Calculations on Sn2HfSiO6 in R3 (biaxially strained by -3% in the (0001) plane) with PBEsol yield a theoretical direct band gap of 3.189 eV.
With BEEF-vdW, we obtain for ordered Ba0.75Ca0.25 in Pm-3m a DOS within ~0.2 eV of EF of 1.913 states/eV per atom and an average electron speed at the Fermi level of 1.850 10⁵ m/s.
With PBEsol, we obtain for barium strontium zirconium oxide (Ba2SrZr3O9) in P3m1 a crystallographic density Dx of 5.978 g/cm^3, an average distance from each atom to its closest neighbor of 2.238 Å, a lattice constant a of 5.890 Å, a cell length c of 7.212 Å and an average Zr-site bond length (6 nearest neighbors) of 2.082 Å.
With r2SCAN, we obtain for the Zr-Mo-Rh compound Zr2MoRh in P4/mmm a DOS within ~0.2 eV of EF of 0.826 states/eV per atom, an average electron speed at the Fermi level of 3.357 10⁵ m/s, a free-carrier plasma energy averaged over all directions of 4.577 eV, a Drude ħω_p (ab-plane component) of 4.710 eV, an unscreened plasma frequency along c of 4.301 eV and a bulk resistivity × MFP, directional mean of 10.74 10⁻¹⁶ Ω m².